compound & symmetry & case & functional & Gd isomer shift relative to the SmPd3 source [mm/s] & nuclear quadrupole coupling constant of gadolinium [mm/s] & electric field gradient Vzz at Gd [×10²¹ V/m²] & Gd quadrupolar asymmetry parameter ηQ \\
\hline
KGdCoO3 & Cmcm, #63 & 155Gd Mössbauer spectrum & r²SCAN & 0.51 & 9.65 & 21.9 & 0.79 \\